Computed values

With MACE-MPA-0+D3(BJ) (machine-learned potential), we obtain for C10H8BrN3O2 [P21/m] an enthalpy of formation of -0.14 eV per atom. Calculations on tetragonal O4Pb2Ta [No. 139] with TM yield an enthalpy of formation of -1.85 eV per atom.